First-principles data

Calculations on an O atom (bonded to 4 Zn; to 3 Zn without the defect; 3.60 Å from the defect) at interstitial H (charge +1; as a hydroxyl; nearest metals Zn at 2.5 Å, Zn at 2.5 Å, In at 2.7 Å, In at 2.9 Å and Zn at 3.1 Å) in non-crystalline In-Zn oxide of metal composition In:Zn = 1:2 with DFT (r2SCAN) (remark: not checked against measurements; a learned potential made the glass; includes a lasting rearrangement of the glass; without the cell's charged background, about 0.2 eV higher per unit of positive charge; with the core hole its sign may differ) yield an initial-state O 1s binding-energy shift (relative to its element's mean in the defect-free film) of -0.01 eV and an initial-state O 1s binding-energy shift (relative to the same atom without the defect) of 0.27 eV. With DFT (r2SCAN), we obtain for Mg at the Si position neighboring C at the Si position in alpha-quartz silicon dioxide (charge -2, C1 symmetry, local vibrational mode: the 4th highest of 4, in a phonon gap) (remark: may lie within the host's longitudinal optical band) a share of the mode's kinetic energy (on the defect's C) of 0.47, a share of the mode's kinetic energy (on an O 1.44 Å from the defect's C) of 0.20, a share of the mode's kinetic energy (on an O 1.45 Å from the defect's C) of 0.06, a share of the mode's kinetic energy (on an O 1.27 Å from the defect's C) of 0.05, a share of the mode's kinetic energy (on an O 1.46 Å from the defect's C) of 0.04 and an angle of the motion from the c axis (for the defect's C) of 51 degrees. With r²SCAN+rVV10, we obtain for barium-doped ZrO₂, monoclinic P21/c polymorph, 6.25% cation-site substitution, 3.12% of O sites vacant as compensation (stress-free, Zr₃₀Ba₂O₆₂ SQS supercell, one configuration) a monoclinic angle of 98.4 degrees and a volume per cation site of 35.42 Å³. Calculations on a Ga atom (bonded to 4 O; 2.87 Å from the defect) at interstitial H (charge -1; as a hydroxyl; nearest metals Zn at 2.5 Å, Zn at 2.5 Å, In at 2.6 Å, Ga at 2.7 Å and Ga at 2.9 Å) in a-InGaZnO₄ (low density, 5.53 g/cc) with LAK on r²SCAN geometries (remark: such values missed their lab check; a learned potential made the glass; metals trap two of the electrons, and in HSE06 such forms are almost never as stable as charge +1) yield a quadrupole coupling C_Q of ⁷¹Ga of -14.3 MHz. Calculations on W segregant at the Al-terminated Mo(110)/α-Al₂O₃(0001) coincidence interface (most energetically favourable site, 1 impurity atom per 0.77 nm², cell matching 11:4, misorientation 7.1°, strain on Al₂O₃ 2.4%/-3.9%) with DFT (r2SCAN) (remark: an idealized interface, with no sites tried inside the Al2O3) yield a shortest W-Mo distance from the solute of 2.68 Å, a Bader charge of the W solute of -0.16 e and a Voronoi volume of the W solute of 15.6 Å³. With PBEsol + Boltzmann transport with a constant mean free path, we obtain for LiAu₃ [Pm3̄m, #221] (r²SCAN geometry) (remark: the same calculation in r2SCAN missed its lab check; the mean Hall coefficient's sign depends on the scattering that is assumed) an ordinary weak-field Hall coefficient at 295 K (negative if electron-like) of -0.722 ×10⁻¹⁰ m³/C. Calculations on a single Ir adatom at a B step (with a triangular microfacet), with Sn in every second site of its edge, of Ir(111) with transition-state theory on r²SCAN+rVV10 (remark: this method missed its lab check on barriers; the search for paths was incomplete; the adatom is metastable, as it's lower once it enters or rearranges the surface; a saddle lies slightly off the traced path; the added element's arrangement is assumed) yield a rate per path of hopping on the terrace (25 °C) of 9.2e+06 s⁻¹, a rate per path of hopping on the terrace (100 °C) of 1.1e+08 s⁻¹, a rate per path of hopping on the terrace (250 °C) of 1.9e+09 s⁻¹ and a rate per path of hopping on the terrace (400 °C) of 9.1e+09 s⁻¹. Calculations on the reaction Si-O + HF → Si-F + H-O of one molecule with one Si-O bond in amorphous Al2SiO5 (at one 1.7 Å bond picked as typical, with the attacked Si bonded to 4 O, and the leaving O to 2 Si and 1 Al at angles of 92° and 139° to the bond, before the molecule comes) with r²SCAN+rVV10 (remark: a learned potential made the glass) yield a Bader charge of the attacked Si of 3.24 e and a Bader charge of the leaving O of -1.67 e. Calculations on the reaction AlH(N(CH3)2)* → Al(N(CH3)2)* + H* on Al/Rh-terminated RhAl(110) with rev-vdW-DF2 yield a Al-H distance in the transition state (breaking bond) of 2.52 Å, a magnitude of the transition state's imaginary frequency (rigid slab) of 319 cm-1, a net Bader charge on the adsorbate in the transition state of 0.90 e and a zero-point correction to the forward barrier of -0.04 eV. With PBEsol ΔSCF on r²SCAN+rVV10 geometries, we obtain for a Si atom (bonded to 2 N and 2 C) of intact adsorbed SiMe2(NMe2)2 on uncovered (111) face of CoSi₂ with a terminal silicon–cobalt–silicon trilayer (at a coverage of 0.91/nm²) (remark: not checked against measurements; the hole is probably overscreened in this small cell) a core-level Si 2p3/2 binding-energy shift (relative to Si bonded to 2 N and 2 C in gaseous SiMe2(NMe2)2, after adding the adsorbate-free surface's work function) of 1.61 eV. With r²SCAN on HSE06 geometries, we obtain for N at the O position in cassiterite (stannic oxide) (charge +3, spin 1, about C1 symmetry, nucleus: Sn with 5 O at 1.97 to 2.07 Å, 2.56 Å from the atom with the most spin) (remark: this charge is never the stable one) a net spin on the atom (in its Voronoi cell) of 0.008 electrons. Calculations on V_Mo in free-standing monolayer 2H-MoSe₂ with hybrid DFT (HSE06) (remark: not checked against measurements) yield a formation energy when neutral (from bcc Mo) of 6.60 eV, a formation energy when neutral (Mo-rich) of 6.60 eV and a formation energy when neutral (Se-rich) of 4.30 eV. Calculations on vacancy-assisted Cu migration in MoN (molybdenum mononitride) [Pnma, #62] (Mo-site substitution plus Mo vacancy, b < c < a cell convention, element-rich limits at the elemental phases or spontaneous vacancy onset, ignoring other compounds) with DFT (r2SCAN) (remark: this method missed its lab check; the perfect host can distort, which makes this less sure; a structure wasn't relaxed in its final electronic state; diffusion in real samples may be far faster) yield an activation energy of diffusion with equilibrium vacancies (Mo-rich) of 3.27 eV and an activation energy of diffusion with equilibrium vacancies (N-rich) of 2.24 eV. With rev-vdW-DF2, we obtain for substitutional Ti on one Al site 1.1 Å below the Al-terminated Al₃Ti(110) surface a height of Ti above the clean surface's top atoms of -1.32 Å, a displacement of Ti from the lattice site of 0.22 Å, a distance from Ti to the nearest Ti of 2.75 Å, a distance from Ti to the nearest Al of 2.81 Å, a Bader charge of Ti of 0.65 e and a largest displacement of a host atom of 0.11 Å. Calculations on the N interstitial in IrAl [Pm3̄m, #221] (alternative low-energy interstitial position, N with 4 Al and 2 Ir neighbours, 1.50 Å from the nearest Ir site of the perfect lattice) with DFT (r2SCAN) (remark: the real crystal is probably full of vacancies, unlike this ideal one) yield a shortest N-Al distance of 1.92 Å and a shortest N-Ir distance of 1.97 Å. With scalar-relativistic r²SCAN, we obtain for the isolated neutral P–Os diatomic system (lowest unrestricted SCF solution located) an expectation value of S² (2 Å apart) of 0.85. Calculations on gaseous TaO(OMe)2⁺ (cation of: dimethoxooxotantalum) with ωB97M-V//ωB97X-D3(BJ) yield a ground-state spin multiplicity of 1. Calculations on WOCl₄ over a complete fcc-hollow H adlayer on Ru(0001) (adsorbed without dissociation, 0.99/nm²) with rev-vdW-DF2 (remark: not checked against measurements) yield an adsorption energy (negative if bound) of -0.60 eV. Calculations on Fe [Im-3m] (in shear on (110) along [1-11], other stresses relaxed) with DFT-PBEsol yield a distance between the Fe-Fe neighbours that the load stretches most (at 17.5% shear strain) of 3.072 Å and a distance between the Fe-Fe neighbours that the load stretches most (at 21% shear strain) of 3.135 Å. Calculations on O⁻ production by DEA to gas-phase POF₂ with PF₂ as the neutral fragment with ωB97M-V//ωB97X-D3(BJ) (remark: not checked against measurements) yield a thermochemical threshold energy at 0 K of 3.57 eV. Calculations on V(NEtMe)4 adsorbed on bare Cu(111) (coverage 0.67 per nm², intact) with r²SCAN+rVV10 yield a deformation energy of the surface of 0.00 eV, a deformation energy of the adsorbate of 0.07 eV, an interaction energy of the deformed adsorbate and surface of -1.35 eV and a nonlocal dispersion term of the adsorption energy of -0.81 eV. Calculations on Re on Zr's site in monoclinic ZrO2 [P21/c] (net spin 2 μB at charge +1 and 3 μB at charge 0) with hybrid DFT (HSE06) (remark: a lower electronic state was found; such barriers missed their lab check, and real ones can be far lower) yield a Marcus capture barrier (electron capture at charge +1) of 0.11 eV. Calculations on gaseous GaMe3(PMe3)⁺ (doublet, cation of: trimethyl(trimethylphosphine)gallium) with ωB97X-D3(BJ) yield a Hirshfeld charge on the Ga atom of 0.43 e, a least positive Hirshfeld charge on one methyl ligand of -0.09 e, a most positive Hirshfeld charge on one methyl ligand of 0.21 e, a Hirshfeld charge on the trimethylphosphine ligand of 0.55 e, a Hirshfeld spin population on the Ga atom of 0.12 and a lowest Hirshfeld spin population on one methyl ligand of 0.04. With r²SCAN-D4//ωB97X-D3(BJ), we obtain for gaseous Mo(EtCp)⁺ (triplet, rearranged, cation of: (ethylcyclopentadienyl)molybdenum) (remark: the singlet is spin-contaminated, so the true gap is probably about twice this) an electronic energy of the singlet relative to the triplet of 0.38 eV.